First-principles data

HSE run on rhombohedral Ge5S2SeTe2 (R-3m, No. 166) finished: theoretical smallest direct gap = 0.474 eV
GGA-PBEsol run on tetragonal V5Ga4 (I4/mmm, No. 139), +2.25% biaxial strain in the (001) plane finished: density of states within about 0.2 eV of the Fermi level = 0.548 states/eV per atom, energy relative to the unstrained cell = 7.511 meV/atom, mean in-plane stress, positive in tension = 3.928 GPa
TM run on cubic Ir3Sn7 (Im-3m, No. 229) finished: reflectance at 589 nm = 55.21 %, refractive index at 589 nm = 5.195, extinction coefficient at 589 nm = 2.832, refractive index at 193 nm = 1.149, extinction coefficient at 193 nm = 2.696
DFT-LDA run on tetragonal NiPt5 (P4/mmm, No. 123) (remark: doubtful) finished: magnetocrystalline anisotropy (positive for an easy axis) = 0.005 meV/atom, magnetocrystalline anisotropy per volume (positive for an easy axis) = 0.057 MJ/m³
HSE run on MnTaNb (P3m1) finished: density of states within about 0.2 eV of the Fermi level = 0.439 states/eV per atom, mean Fermi velocity = 6.606 10⁵ m/s
MACE-MPA-0 (machine-learned potential) run on orthorhombic Co4PtNiAl2 (Cmmm, No. 65) finished: shear modulus (Hill average) = 62.04 GPa, Young's modulus (Hill average) = 166.2 GPa, Poisson's ratio (Hill average) = 0.340, longitudinal speed of sound in a polycrystal = 5.256 km/s, transverse speed of sound in a polycrystal = 2.590 km/s, elastic Debye temperature = 376.1 K
GGA-PBEsol run on tetragonal Rh2Pd2SbAs (P4mm, No. 99), -2% uniaxial strain along [110] finished: density of states within about 0.2 eV of the Fermi level = 0.153 states/eV per atom, energy relative to the unstrained cell = 4.128 meV/atom, uniaxial stress, positive in tension = -4.180 GPa
r²SCAN+D3(BJ) run on C5H10CdN4O4S2 (P212121), at 4 GPa finished: volume = 9 Å³ per atom